Compound  Symmetry  Method  Formation energy per atom [eV per atom]
SSc2  R-3m, rhombohedral  r2SCAN  -1.37
AgInMg2Se4  Cm, monoclinic  r²SCAN+rVV10  -0.95
BiCa2O6V  Cmc21, orthorhombic  r²SCAN+rVV10  -2.75
stannite-type CuGaS4Zn2  -  HSE06  -0.85